Task: estimate the r2SCAN result for a V_O–2H complex near the o-Hf₀.₅Zr₀.₅O₂(100)/a-SiO₂ interface (0.3 Å from interface 1, on the orthorhombic Hf₀.₅Zr₀.₅O₂ side) (remark: one site in one model; its depth differs with its charge; not checked against measurements).
Answer: binding energy (positive if bound) relative to 2 separate atoms of interstitial H 2.8 Å into the amorphous SiO2 (Fermi level at mid-gap of orthorhombic Hf0.5Zr0.5O2) 0.47 eV